DFT results

At the r2SCAN+rVV10 level, monoclinic (P21/c) Hf0.5Zr0.5O2 with Cd on 6.25% of the cation sites and compensating vacancies on 3.12% of the O sites (stress-free, one quasi-random Hf15Zr15Cd2O62 cell) shows a mean net Bader charge of Cd of 1.32 e, a mean net Bader charge of Hf of 2.72 e, a mean net Bader charge of Zr of 2.68 e and a mean net Bader charge of O of -1.35 e.
At the LAK on r2SCAN geometries level, an O atom (bonded to 2 In and 2 Zn at 1.94 to 2.18 Å) (the higher in coupling of 2 such) in amorphous InZnO_x (In/Zn = 1/1) (defect-free, quenched sample 2) (remark: such values missed their lab check; a learned potential made the glass) shows a ¹⁷O quadrupolar coupling constant C_Q of 2.62 MHz.
At the HSE06 level, the Cd(Al) defect in α-Al2O3 (in its lowest form at each charge) (remark: not checked against measurements) shows a (0/-1) defect level above the top of the valence band of 1.31 eV, a pressure coefficient of the energy separation from the VBM up to the (0/-1) level of 9 meV/GPa and a shift per unit pressure of the (0/-1) trap depth measured from the conduction band edge, EC − ET of 43 meV/GPa.
According to PBEsol, non-polar orthorhombic (Pbcn) HfO2 with Sc on 12.5% of the cation sites and F on 6.25% of the anion sites (stress-free, one quasi-random Hf28Sc4O60F4 cell) (remark: not checked against measurements) has a total energy difference with respect to the polar Pca2_1 polymorph of 65.8 meV per formula unit.
At the r2SCAN level, P21/c-phase Hf0.5Zr0.5O2 with an uncompensated oxygen-vacancy concentration of 3.12% of oxygen sites (clamped to the polar phase's (111) plane at +2% biaxial strain, in its own lowest orientation, one quasi-random Hf16Zr16O62 cell) (remark: not checked against measurements) shows an average low-frequency dielectric constant at constant strain of 20.4, a static relative permittivity perpendicular to the film plane, strain held fixed, long axis inclined about 55° and twofold axis about 55° to the normal, the normal within the obtuse monoclinic angle of 21.1, a direction-averaged optical permittivity of 5.29, a lowest principal static dielectric constant at constant strain of 17.4, an intermediate principal static dielectric constant at constant strain of 21.5 and a greatest principal value of the static relative permittivity tensor at zero strain change of 22.3.
According to optB88-vdW//rev-vdW-DF2, the dissociation step *CHCHCHCH → *CHCHCH + *CH on the Al-terminated (001) facet of theta-phase CuAl2 (remark: not checked against measurements) has a reaction energy at infinite separation of the adsorbed species of -0.73 eV.
At the LDA level, Ba-doped rutile TiO2 with 1 Ba replacing Ti and 1 O vacancy per 8 formula units (lowest arrangement found, stress-free, space group Cm, the ideal rutile cell's axes a ≤ b) (remark: not checked against measurements; the rutile cell is partly reconstructed; undoped rutile TiO2 comes out much too soft; includes local shifts around the defects) shows an average a-axis polar displacement of titanium atoms of 0.009 Å, a mean polar off-centring of titanium along the b axis of 0.009 Å, a mean Ti polar displacement along the c axis of 0.014 Å and a P_ionic from formal oxidation states of 6.4 μC/cm².
At the r2SCAN+rVV10 level, a free-standing (100) film of 6 cation layers cut from rutile (P42/mnm) TiO2 (2×2 cell, with 3 × (O replaced by NH) on each face per 54 Å² cell) (remark: not checked against measurements; sensitive to the arrangement of H; the k-mesh can miss a band edge) shows an electron affinity (EA) from the bulk conduction band minimum, higher-vacuum-level face of 4.03 eV and an electron affinity from the bulk CBM at the surface with the lower vacuum level of 4.00 eV.
At the r2SCAN+rVV10 level, an unsupported (112) nanosheet comprising 8 cationic layers of t-ZrO2 (P42/nmc) (indexed on a 3.6 × 3.6 × 5.2 Å cell, with 1 HCl taken up on each face per 37 Å² cell) (remark: not checked against measurements; it may have no barrier to the lower form; only metastable) shows a surface stress along the 5.08 Å cell edge (tensile positive) of -1.41 N/m, a surface stress component perpendicular to the 5.08 Å axis (positive in tension) of 1.84 N/m and an absolute off-diagonal component of the surface stress tensor, with one axis along the 5.08 Å cell edge of 0.02 N/m.
According to binary-encounter-Bethe (BEB) theory on Hartree-Fock orbitals with an ωB97M-V threshold, gaseous Sn(CF3) (name: (trifluoromethyl)tin) (remark: not checked against measurements) has a total electron-impact ionization cross section Q_ion(50 eV) of 7.29 Å², a total electron-impact ionization cross section Q_ion(70 eV) of 7.93 Å², a total electron-impact ionization cross section Q_ion(100 eV) of 7.97 Å², a total electron-impact ionization cross section Q_ion(200 eV) of 6.75 Å², a total electron-impact ionization cross section Q_ion(500 eV) of 4.24 Å² and a total electron-impact ionization cross section Q_ion(1000 eV) of 2.65 Å².
At the r2SCAN level, V(O)–Nb(Hf) in monoclinic HfO2 in P2_1/c (on the O site with 3 Hf neighbours at a mean 2.08 Å, net spin 1 μB at charge +2 and 0 μB at charge +1) (remark: such energies were too low in their lab check) shows a vertical luminescence energy for conduction-band electron capture, initial defect charge +2 of 0.91 eV and an optical ionization energy (vertical) for electron detrapping from charge +1 of 2.75 eV.
At the B2GP-PLYP-D3(BJ)//ωB97X-D3(BJ) level, the gas-phase dissociative ionization e⁻ + SiF3(OEt) → SiF2(OEt) + F⁺ + 2 e⁻ (remark: not checked against measurements) shows a thermochemical threshold Eth(0 K) of 24.34 eV.